Computed values

(001) MoNbSi surface in Pnma, no. 62, 16.1 Å thick
functional: r2SCAN+rVV10
work function Φ: 4.56 eV

Zr4TiZn5 in P4/mmm, (110) surface, 4.6 Å film
functional: DFT (r2SCAN)
work function Φ: 4.07 eV

(010) Al₂Pd₈Hf surface in Immm, no. 71, 10.3 Å thick
functional: vdW-DF-cx
work function Φ: 4.74 eV

(101) InPu surface in P4/mmm, no. 123, 10.5 Å thick
functional: PBEsol+SOC
work function Φ: 3.64 eV

MgLa3Pt2AuIn2 in Amm2, (010) surface, 13.2 Å film
functional: DFT (PBEsol)
work function Φ: 2.81 eV

YHfIr2 in P4/mmm, (110) surface, 6.8 Å film
functional: DFT (PBEsol)
work function Φ: 4.01 eV

(110) ordered MgIn₀.₇₅Ga₀.₂₅ surface in P4/mmm, no. 123, 9.1 Å thick
functional: DFT (r2SCAN)
work function Φ: 3.97 eV

(100) Pt₄Rh₃Cr₂ surface in C2/m, no. 12, 8.1 Å thick
functional: DFT (r2SCAN)
remark: not the ground state; doubtful
work function Φ: 4.48 eV

molybdenum dinitride (MoN₂) in P6̄m2, no. 187, (112̄0) facet, 5.8 Å thick
functional: DFT (LDA)
work function Φ: 3.66 eV

(110) B2 AlPt surface, 10.8 Å thick
functional: DFT (r2SCAN)
work function Φ: 4.85 eV

(110) InMgBa₄ surface in P4/mmm, no. 123, 6.0 Å thick
functional: r2SCAN+SOC
work function Φ: 2.38 eV

Ti4Mo3, (10-11) film, about 11 Å thick ({433} on the underlying cubic axes)
functional: hybrid DFT (HSE06)
work function Φ: 3.14 eV

(100) CuRh₃ surface in I4/mmm, no. 139, 7.5 Å thick
functional: optB88-vdW
work function Φ: 5.33 eV

(0001) Ru₃Nb surface in P6₃/mmc, no. 194, 6.5 Å thick
functional: rev-vdW-DF2
work function Φ: 4.95 eV

Hf4ZrCo5 in P4/mmm, (101) surface, 9.2 Å film
functional: r2SCAN+rVV10
work function Φ: 4.02 eV

(100) PdNb₂Si₂ surface in P4/mbm, no. 127, 19.1 Å thick
functional: DFT (r2SCAN)
work function Φ: 3.79 eV

Sb6S4Te5, neutral Sb vacancy (site 5 of 6) in a sheet, 30-atom cell
functional: MS0
remark: doubtful
work function Φ: 5.16 eV

(010) ZnMg₃Ca surface in P2₁/m, no. 11, 8.5 Å thick
functional: hybrid DFT (HSE06)
work function Φ: 3.35 eV

(110) VHf₄N₄ surface in I4/m, no. 87, 14.6 Å thick
functional: hybrid DFT (HSE06)
work function Φ: 2.74 eV

(100) ZnRh₂Nb surface in I4/mmm, no. 139, 6.1 Å thick
functional: hybrid DFT (HSE06)
work function Φ: 4.35 eV

PdCa₃, (010)-cut slab, thickness ≈ 10 Å, La substituted for the outermost Ca
functional: TASK
work function Φ: 2.35 eV

(001) Cu₂Ge surface in P4/nmm, no. 129, 11.9 Å thick
functional: r2SCAN+SOC
work function Φ: 4.67 eV

Mg2Ir2Al in Immm, (010) surface, 8.3 Å film
functional: DFT (PBEsol)
work function Φ: 4.05 eV

(100) Pb₂Pt surface in I4/mcm, no. 140, 13.9 Å thick
functional: hybrid DFT (HSE06)
work function Φ: 3.62 eV